vacuum-separated ZrO2 (101) slab containing 6 cation planes and constructed from the tetragonal structure (space group P42/nmc), indexed on a 3.6 × 3.6 × 5.2 Å cell, with 2 H2O taken up on each face, doped with 1 Si for Zr per 45 Å² cell, dopants in the second cation layer by one-shot HSE06 on r2SCAN+rVV10 orbitals and geometries (remark: not checked against measurements) → solution energy with α-cristobalite consumed and monoclinic ZrO2 released 0.747 eV per Si
a free-standing (100) film of 6 cation layers cut from β (C2/m) Ga2O3, indexed on a 12.2 × 3.0 × 5.8 Å cell, 2×1 cell, bare, doped with 1 Si for Ga and 1 N for O per 35 Å² cell, dopants in the second cation layer by LDA on r2SCAN+rVV10 geometries (remark: not checked against measurements) → solution energy (taking up α-cristobalite and NH3 and giving off β-Ga2O3 and H2O) 1.897 eV per Si, vacuum-level offset of the doped film minus that of the undoped film (dopant-side face relative to the opposite face) -0.64 eV
freestanding Hf0.5Zr0.5O2 membrane with (111) faces and 6 cation layers, derived from the monoclinic P21/c polymorph, Hf and Zr in alternate planes, bare, doped with 1 Si for Hf per 49 Å² cell, dopants in the middle layers by r2SCAN on r2SCAN+rVV10 geometries (remark: not checked against measurements) → solution energy with α-cristobalite consumed and monoclinic HfO2 released 2.186 eV per Si, magnitude of the change in the vacuum-level step ΔE_vac due to doping 0.43 eV